Simulation summary

Formula	Case	Method	Remark	Energy relative to the start at s = 0.81 Å [meV per 4-atom cell]	Energy relative to the start at s = 0.93 Å [meV per 4-atom cell]	Energy relative to the start at s = 1.03 Å [meV per 4-atom cell]
SnS-type monolayer of PbGeTe2 (Ge and Te above, Pb and Te below)	uniform polarization reversal at fixed lattice, s is the path length over all atoms	r2SCAN+rVV10	not checked against measurements	45.8	11.8	0.0